## CHC(O)O(ads) → CHCO(ads) + O(ads) on the Ir(100) surface
rev-vdW-DF2 results
remark: not checked against measurements
reaction energy (each species adsorbed separately): 0.08 eV

## the reaction H2* → 2 H* on Rh(211) precovered with 2.2 acac per nm², 1.78 nm² cell, acac: acetylacetonate
rev-vdW-DF2 results
remark: not checked against measurements; it may split as it lands
reaction energy (each species adsorbed separately): -0.64 eV